Computed values

## GaAgSSe (space group C2/m)
DFT (LDA) results
DOS near EF (about ±0.2 eV): 0.613 states/eV per atom

## W3MoC4 (space group Amm2)
DFT-PBEsol results
DOS near EF (about ±0.2 eV): 0.166 states/eV per atom
isotropic shear modulus μ (Hill approximation): 286.2 GPa
VRH-averaged elastic modulus E: 693.2 GPa
Poisson's ratio (Voigt–Reuss–Hill average): 0.211
speed of sound (longitudinal, polycrystalline): 7.451 km/s
transverse sound velocity vt of the polycrystalline aggregate: 4.509 km/s

## tantalum niobium carbide (Ta2NbC2) (space group C2/c)
rev-vdW-DF2 results
DOS near EF (about ±0.2 eV): 0.372 states/eV per atom

## NaAlVO4 (space group I-4)
DFT (LDA) results
DOS near EF (about ±0.2 eV): 0.594 states/eV per atom
spin polarisation of the electronic states near the Fermi level: 99.99 %
largest single-site spin moment (m_max): 0.879 Bohr magnetons

## Sc3Pt2Mg (space group P4/mmm)
vdW-DF-C09 results
DOS near EF (about ±0.2 eV): 0.702 states/eV per atom

## CuInSn (space group P63mc), on the lattice of AuInSn
DFT-PBEsol results
DOS near EF (about ±0.2 eV): 0.487 states/eV per atom
Drude plasma energy ħω_p averaged over directions: 6.913 eV
basal-plane Drude plasma energy ħω_p: 7.113 eV
c-axis unscreened plasma energy: 6.495 eV
directionally averaged resistivity–mean free path product: 10.34 10⁻¹⁶ Ω m²
(ρλ)_ab: 10.05 10⁻¹⁶ Ω m²

## intermetallic TaHfMoRh (space group P4mm)
WC results
DOS near EF (about ±0.2 eV): 0.539 states/eV per atom

## intermetallic W2IrNi (space group Pmm2), -1.5% uniaxial strain along [100]
HSE12s results
DOS near EF (about ±0.2 eV): 0.484 states/eV per atom
average electron speed at the Fermi level: 5.538 10⁵ m/s
total energy per atom referenced to zero strain: 5.127 meV atom⁻¹
uniaxial stress σ (positive in tension): -8.295 GPa

## barium aluminum carbide (BaAl2C2) (space group P-3m1)
DFT (LDA) results
DOS near EF (about ±0.2 eV): 0.327 states/eV per atom

## intermetallic HfTi4Mn (space group C2/m), -3.6% biaxial strain in the (001) plane
DFT-r2SCAN results
DOS near EF (about ±0.2 eV): 0.764 states/eV per atom
total energy per atom referenced to zero strain: 37.51 meV atom⁻¹
avg. in-plane stress (+ = tension): -10.33 GPa

## A15 V3Si (space group Pm-3n)
WC results
DOS near EF (about ±0.2 eV): 1.571 states/eV per atom

## intermetallic SrPt4Ag (space group F-43m)
N12-SX results
DOS near EF (about ±0.2 eV): 0.392 states/eV per atom